Compound  Space group  System  Method  Result
bcc elemental gallium  Im3̄m  -  WC  DOS near E_F (about ±0.2 eV) 0.403 states/eV per atom; average band velocity magnitude at E_F 16.36 10⁵ m/s; relative energy E_rel (reference: Pa3̄ structure) -8.11 meV/atom
tetragonal La₂Ni₄ZnGa₃  P4̄m2  +2.4% uniaxial deformation along [110]  DFT-PBEsol  computed bandgap 0.00 eV
akimotoite (magnesium metasilicate)  -  (112̄0) plane strained biaxially by -3%  PET-OMAD-S+D3(BJ) (machine-learned potential)  strain energy E_s 21.89 meV/atom; average in-plane stress (σ_xx + σ_yy)/2 (tensile > 0) -14.14 GPa
cubic perovskite LaCuO₃  -  -  GW (G0W0@PBEsol)  DOS near E_F (about ±0.2 eV) 0.207 states/eV per atom